| Formula | Symmetry | Theory | Result |
|---|---|---|---|
| Zn2Sn2Se3Te | Cm | GGA-PBEsol | formation energy -0.36 eV per atom |
| Nb5Cr | Cmmm | HISS | volume 16.9 Å³ per atom |
| SrNiSiN | P4/nmm | r²SCAN | density of states within about 0.2 eV of the Fermi level 0.337 states/eV per atom |
| FrNa2AsS4 | I-42m | r²SCAN+D3(BJ) | lowest optical phonon at the zone centre (negative if imaginary) 39.89 cm⁻¹; mean electronic relative permittivity 3.626; long-wavelength refractive index (mean over directions) 1.904; birefringence (extraordinary less ordinary index) 0.019 |